SiC (space group Cm), (010) facet, film 7.2 angstroms in thickness by RPBE -> WF 4.60 eV; vs expt.: SiC (4H, P63mc): work function = 4.5 eV
Zn₃GaAlO₆ (space group R3m), magnesium substituting for gallium, on 1 of 4 sublattice sites by PBEsol (remark: doubtful) -> total spin moment per cell 0.253 μ_B, largest atomic spin magnetic moment 0.042 μ_B